Computed values

## Hg2ZnTeS2 (Cm), neutral Te on the Zn site, 30-atom supercell
r²SCAN results
cell spin magnetic moment: 0.000 μB
highest spin moment of any atom: 0.000 μB

## GaAl4P4As (Cm), neutral Al monovacancy (site 1 of 4), 30-atom supercell
mBJ results
cell spin magnetic moment: 3 μB
highest spin moment of any atom: 0.332 μB

## GeSi5N8 (I-4), Al dopant on a Si site (site 2 of 2), 1 in every 10 substituted
RPBE results
cell spin magnetic moment: 0.997 μB
highest spin moment of any atom: 0.064 μB

## TiSiC2 (P3m1), N dopant on a C site (site 6 of 8), 1 in every 24 substituted
GGA-PBEsol results
cell spin magnetic moment: 1 μB
highest spin moment of any atom: 0.083 μB

## Ga2Al2GeO8 (C2/m), Pb dopant on a Ga site, 1 in every 4 substituted
DFT-LDA results
remark: doubtful
cell spin magnetic moment: 0.047 μB
highest spin moment of any atom: 0.011 μB

## parascandolaite (potassium magnesium fluoride), neutral K monovacancy, 35-atom supercell
PBE+D3(BJ) results
cell spin magnetic moment: 1 μB
highest spin moment of any atom: 0.062 μB

## chromium(III) chloride, Ti dopant on a Cr site in a sheet, 1 in every 8 substituted
GGA-PBE results
cell spin magnetic moment: 22 μB
highest spin moment of any atom: 2.761 μB

## cubic gallium antimonide, neutral Ga monovacancy, 32-atom supercell
GGA-PBEsol results
remark: doubtful
cell spin magnetic moment: 0.006 μB
highest spin moment of any atom: 0.000 μB